{"compound": "Ba3Hf2VO9", "space_group": "P-3m1", "system": "neutral native vanadium interstitial, cell size N_atoms = 30", "method": "PBEsol", "spin polarization near the Fermi level [%]": 67.63, "net spin magnetization integrated over the cell [μB]": 6, "highest spin moment of any atom [μB]": 1.951}
{"compound": "ZrPtGe", "space_group": "Pnma", "system": "(010) surface, thickness t = 7.9 Å", "method": "PBEsol", "density of states within about 0.2 eV of the Fermi energy [states/eV per atom]": 0.686}
{"compound": "ZnTiNb2O8", "space_group": "P2", "system": "cadmium substituting for zinc (Cd_{Zn}), substitution level 1/4", "method": "r2SCAN", "calculated largest eigenvalue gap in the neighborhood of the Fermi level [eV]": 2.977, "calculated energy separation between the highest filled and lowest empty states [eV]": 2.977}
{"compound": "VIr2TeSe5", "space_group": "Cm", "method": "SevenNet-0 (machine-learned potential)", "formation enthalpy [eV per atom]": -0.3}